Computed values

Calculations on cubic CsRbAl2Cl6 in F-43m with PBEsol yield a formation energy of -1.57 eV/atom. With PET-OMat-S (machine-learned potential), we obtain for rock-salt NbN (on the lattice of HfN) (remark: without LO-TO splitting) a highest zone-center phonon of 284 cm-1. With LDA, we obtain for HfSiC2 in P63mc (at 7.5 GPa) a calculated band gap of 0.94 eV. Calculations on orthorhombic In2Ga2P3As in Pmm2 (-2% uniaxial strain along [100]) with PBEsol yield a lattice constant a of 3.939 Å, a lattice constant b of 8.072 Å, a lattice constant c of 5.796 Å, a density of 4.838 g/cm³, a mean distance to the nearest neighbour of 2.421 Å and a shortest distance from Ga to its first shell of neighbours of 2.372 Å.